First-principles data

a-InGaZnO$_{4}$ (low density, 4.75 g/cc), Ga atom (with a share of the trapped electrons; neighbours O at 1.85, 1.87 and 1.92 Å; nearest metal In at 2.78 Å; 1.47 Å from the defect) at an O vacancy (charge 0; the missing O was bonded to 1 In, 1 Ga and 1 Zn; nearest metals Ga at 1.5 Å, In at 1.9 Å, Zn at 2.2 Å, Ga at 3.3 Å and Ga at 3.4 Å) | HSE06 on r2SCAN geometries (remark: such values missed their lab check; a learned potential made the glass) | quadrupole coupling C_Q of ⁷¹Ga -12.8 MHz | field-gradient asymmetry η 0.81
amorphous 1:2:1 indium-gallium-zinc oxide, Ga atom (bonded to 4 O; 3.60 Å from the defect) at interstitial H (charge -1; as H on metal; nearest metals Zn at 1.6 Å, In at 2.2 Å, Ga at 2.2 Å, Ga at 3.3 Å and Zn at 3.6 Å) | HSE06 on r2SCAN geometries (remark: such values missed their lab check; a learned potential made the glass; usually not the lowest form at this charge; includes a lasting rearrangement of the glass) | quadrupole coupling C_Q of ⁷¹Ga -18.6 MHz
V_Si near the fully strained Si$_{0.5}$Ge$_{0.5}$/Si(001) heterointerface, 2.0 Å into the Si from interface 1, at a site bonded to 4 Si, Fermi level at the VBM of Si0.5Ge0.5, against Si | DFT-r2SCAN (remark: one site in one model; a nearby site is lower; a lower state of another sort isn't counted; not checked against measurements) | formation energy (charge +2) 4.76 eV | formation energy (charge +1) 4.30 eV | formation energy (charge 0) 3.96 eV | formation energy (charge -1) 4.01 eV
reaction WO$_{2}$(OH)(g) + e⁻ → WO(OH)⁺(g) + O(g) + 2e⁻ | r2SCAN-D4//ωB97X-D3(BJ) (remark: not checked against measurements) | thermochemical threshold energy at 0 K 15.44 eV
initially bare Si(100), with buckled dimers (p(2×2)), after adding 10.2 Cl per nm², one impact of a neutral 25 eV Ar atom, incident along the normal, on a line that passes 1.55 Å from Cl 0.7 Å below the top and 1.81 Å from Cl 1.9 Å below the top, slab at 0 K | DFT-r2SCAN (remark: not checked against measurements; one trajectory, not a mean) | lasting energy change (of the relaxed slab and whatever left it, at rest, over the untouched slab and the free projectile) 2.36 eV
clean (100) surface of TiN, MoOF4 adsorbed on a full inhibitor layer of aniline (bound by aniline → C6H6N* + ½ H2; 4.5 per nm²), simulation cell cross-section 1.78 nm² | rev-vdW-DF2//r2SCAN+rVV10 (remark: not checked against measurements; the adsorbed precursor is ionized, so this holds only at about one per cell) | molecular adsorption energy (negative if bound) -0.72 eV
aqueous equilibrium [Bi(C3H4N2)(H2O)7]³⁺ ⇌ [Bi(C3H4N2)(OH)(H2O)5]²⁺ + H2O + H⁺, ligand, in any protonation state: imidazole | LC-ωPBE-D3(BJ)/SMD//B3LYP-D4 with no outer waters and a literature proton hydration energy (remark: the same calculation in ωB97M-V/SMD missed its lab check; the method's mean absolute error on like measurements is 4.1 log units) | pKa at 25 °C 0.3
Y,Nb-codoped polar orthorhombic ZrO$_{2}$ (Pca2₁) with 12.5% Y and 12.5% Nb on the cation sites, stress-free, one Zr$_{24}$Y$_{4}$Nb$_{4}$O$_{64}$ SQS, monodomain, 1 = long axis, 3 = polarization direction with fluorite as the nonpolar reference | r2SCAN+rVV10 (remark: not checked against measurements) | elastic constant C11 321 GPa | elastic constant C22 361 GPa | elastic constant C33 346 GPa | elastic constant C23 115 GPa | elastic constant C13 90 GPa | elastic constant C12 122 GPa